Computed values

the aqueous cleavage of the Si-O bond of SiF3-OGa(OH)2(H2O) (a cluster model of a silicate of Ga) by OH⁻, 3 further explicit waters, etchant at 1 mol/L, an alternative to the lowest path found, associative path
functional: ωB97M-V/SMD//B3LYP-D4
remark: this method missed its lab check; the metal has fewer neighbors than in many solids, so may react far more easily than its film; the metal may hold too few waters; forms with a further bridge, which can be much lower, were left out
Gibbs energy barrier at 25 °C (largest rise from the reactants or any minimum reached first): 33.1 kJ/mol